Calculated properties

## Zr2NbC3 (space group P-3m1)
r2SCAN results
cell volume per atom: 12.4 Å^3/atom